Calculated properties

According to r2SCAN+rVV10, B1 MgO with 8 substitutional Sr on the Mg sublattice per 16-formula-unit supercell (SQS, no configurational averaging, zero stress, space group: P1, pseudocubic axes: a ≤ b ≤ c) (remark: this method missed its lab check) has an ω_soft (E ∥ c) of 258 cm^-1. According to DFT (LDA), B1 MgO with 1 substitutional Be on the Mg sublattice per 16-formula-unit supercell ((001)-oriented film under +2% biaxial strain, monoclinic Cm phase, pseudocubic axes with a ≤ b) (remark: the same calculation in r2SCAN+rVV10 missed its lab check; r2SCAN+rVV10 missed a lab check of how strain shifts anatase's soft mode) has an ω_soft (E ∥ c) of 482 cm^-1 and a soft-mode fraction of the ionic dielectric constant along c of 0.27.